Calculated properties

r²SCAN gives MgZrCuAu (F$\bar{4}$3m) a NN Mg–Au separation of 2.83 Å, a NN Mg–Cu separation of 2.83 Å and a NN Zr–Cu separation of 2.83 Å. r2SCAN+U predicts that CuZnF$_{4}$ (C2/c) has a NN Cu–F separation of 1.91 Å and a NN Zn–F separation of 1.95 Å. r²SCAN predicts that Mg$_{4}$Ir$_{2}$SnGe (P$\bar{6}$m2) has a NN Ir–Ge separation of 2.55 Å, a NN Ir–Sn separation of 2.55 Å and a NN Mg–Ir separation of 2.82 Å. r²SCAN predicts that Rb$_{3}$TaF$_{8}$ (P6$_{3}$mc) has a NN Ta–F separation of 1.95 Å and a NN Rb–F separation of 2.79 Å. r2SCAN+rVV10 predicts that C$_{15}$H$_{10}$O$_{2}$ (P$\bar{1}$) has a NN C–H separation of 1.08 Å, a NN C–O separation of 1.23 Å and a nearest-neighbour spacing d(C–C) of 1.37 Å. r²SCAN predicts that Na3O(NO2) (I4cm) has a NN N–O separation of 1.26 Å and a NN Na–O separation of 2.25 Å. r²SCAN gives La2Ni (Cmcm) a NN La–Ni separation of 2.78 Å. r²SCAN gives Ti3Cu2In3 (P-62m) a NN Ti–Cu separation of 2.66 Å and a NN Cu–In separation of 2.77 Å. r2SCAN+U gives K$_{3}$NpF$_{8}$ (I4/mmm) a NN Np–F separation of 2.19 Å and a NN K–F separation of 2.68 Å. r²SCAN gives LaFeSi$_{2}$ (Pnma) a NN Fe–Si separation of 2.36 Å and a NN La–Si separation of 3.09 Å. r²SCAN gives Ti$_{2}$CrFeIr$_{2}$Al$_{2}$ (P$\bar{4}$m2) a NN Ti–Fe separation of 2.58 Å, a NN Ti–Ir separation of 2.58 Å, a NN Fe–Al separation of 2.59 Å, a NN Ir–Al separation of 2.59 Å and a NN Cr–Al separation of 2.65 Å. r2SCAN+rVV10 gives Li$_{3}$PaV$_{2}$Te$_{6}$ (C2/m) a NN V–Te separation of 2.86 Å, a NN Li–Te separation of 2.87 Å and a NN Pa–Te separation of 2.99 Å. r²SCAN gives La$_{3}$Mg$_{7}$In$_{2}$ (R$\bar{3}$m) a NN Mg–In separation of 2.98 Å, a nearest-neighbour spacing d(Mg–Mg) of 3.06 Å, a NN La–In separation of 3.57 Å and a NN La–Mg separation of 3.62 Å. r²SCAN predicts that Mn$_{4}$Rh$_{3}$Pt (R$\bar{3}$m) has a NN Mn–Rh separation of 2.62 Å and a NN Mn–Pt separation of 2.66 Å. r²SCAN gives Mg13Rh (C2/m) a NN Mg–Rh separation of 2.83 Å and a nearest-neighbour spacing d(Mg–Mg) of 2.92 Å. r2SCAN+rVV10 gives Cs$_{2}$FeCrS$_{4}$ (Fddd) a NN Cr–S separation of 2.20 Å, a NN Fe–S separation of 2.25 Å and a NN Cs–S separation of 3.55 Å. r²SCAN predicts that Ba2Rh2Ga3 (P21/c) has a NN Rh–Ga separation of 2.34 Å and a NN Ba–Ga separation of 3.27 Å. r²SCAN gives ZrRuIn5 (P4/mmm) a NN Ru–In separation of 2.71 Å, a nearest-neighbour spacing d(In–In) of 2.99 Å and a NN Zr–In separation of 3.15 Å. r²SCAN gives ZrIn2 (Cmmm) a nearest-neighbour spacing d(In–In) of 2.97 Å and a NN Zr–In separation of 3.03 Å. r2SCAN+rVV10 gives Ba$_{2}$Sb$_{2}$Se$_{5}$ (P2$_{1}$) a NN Sb–Se separation of 2.52 Å and a NN Ba–Se separation of 3.29 Å. r²SCAN gives Sr3RhN3 (P63/m) a NN Rh–N separation of 1.89 Å and a NN Sr–N separation of 2.66 Å. r2SCAN+U gives RbPuO$_{3}$(SeO$_{3}$) (P1) a NN Se–O separation of 1.70 Å, a NN Pu–O separation of 1.78 Å and a NN Rb–O separation of 2.85 Å. r2SCAN+U predicts that CrTa$_{2}$O$_{5}$N (Cm) has a NN Ta–N separation of 1.89 Å, a NN Ta–O separation of 1.94 Å and a NN Cr–N separation of 2.00 Å. r²SCAN gives Nb$_{6}$AlSn (Amm2) a nearest-neighbour spacing d(Nb–Nb) of 2.78 Å, a NN Nb–Al separation of 2.80 Å and a NN Nb–Sn separation of 2.84 Å.